Sr₃LaAgMn₂O₉ (P321) by r²SCAN -> theoretical band-gap energy 2.03 eV
ordered CsInTe₀.₅S₁.₅ (C2/c) by HSE06 -> theoretical band-gap energy 2.42 eV
Ti4VCN4 (I4/mmm) by r²SCAN -> theoretical band-gap energy 0.00 eV
Cs₂ErAlO₄ (I-4) by PBE0 (remark: 4f levels left out) -> theoretical band-gap energy 5.75 eV
K₃Pb₅ThF₁₇ (P1) by HSE06 -> theoretical band-gap energy 5.45 eV
ordered Ba₀.₇₅Sr₀.₂₅ZrO₃ (P4₂/nmc) by HSE06 -> theoretical band-gap energy 4.87 eV
Hg4As3P5 (P1) by HSE06 -> theoretical band-gap energy 0.94 eV
Ba2CuBi (Fm-3m) by HSE06 -> theoretical band-gap energy 0.43 eV
AsP3 (R3) by HSE06 -> theoretical band-gap energy 1.70 eV
ZrI2 (P63/mmc) by HSE06+D3 -> theoretical band-gap energy 0.70 eV; vs lab value: ZrI2 (α (β-MoTe2 type), P21/m): band gap 0.1 eV (approximate, electrical)
Sn₃TeSe₂ (P2₁/c) by HSE06 -> theoretical band-gap energy 0.94 eV
ordered Hg₀.₅Cd₀.₅Se (P-4m2) by HSE06 -> theoretical band-gap energy 0.63 eV
ZrOS (P213) by HSE06 -> theoretical band-gap energy 3.54 eV
BN (Amm2) by HSE06 -> theoretical band-gap energy 1.91 eV; vs lab value: BN (h-BN, P63/mmc): band gap 6.1 eV
WOF₄ (I4) by r²SCAN -> theoretical band-gap energy 5.09 eV
Sb₄O₄BrF₃ (P-1) by r²SCAN+rVV10 -> theoretical band-gap energy 3.23 eV
La₃Ga₃Cr₂O₁₂ (Ia-3d) by HSE06 -> theoretical band-gap energy 4.44 eV
Mg₃Al₂Si₃O₁₂ garnet by r²SCAN -> theoretical band-gap energy 6.04 eV; vs lab value: band gap 8.7 eV (pyrope, 300 K, normal-incidence specular reflectance)
InGeAsS (R3m) by r²SCAN -> theoretical band-gap energy 1.11 eV
KNaCu6S4 (P-3m1) by DD-r²SCANH with spin-orbit coupling -> theoretical band-gap energy 2.22 eV
KCuMgSiS4 (Pc) by r²SCAN -> theoretical band-gap energy 2.35 eV
GaAlN2 (R3m) by HSE06 -> theoretical band-gap energy 4.01 eV
Sc₂HfS₄ (C2/m) by r²SCAN+rVV10 -> theoretical band-gap energy 0.00 eV
InPaO₄ (P4/mmm) by HSE06 -> theoretical band-gap energy 3.33 eV